{"formula": "SiC", "sg": "F4̄3m, No. 216", "case": "Te_Si at the (111) CTB, a rotation twin, charge 0", "xc": "r2SCAN", "remark": "not checked against measurements; the reference site may not be converged; the charge may not stay on the guest; a lower structure may be missing", "segregation energy at the site closest to the fault plane (negative = bound) [eV]": 0.308, "segregation energy at the lowest-energy site near the fault (negative = bound) [eV]": 0.168, "change in fault energy per 1% of sites, estimated for a dilute random solid solution [mJ/m²]": 20.4}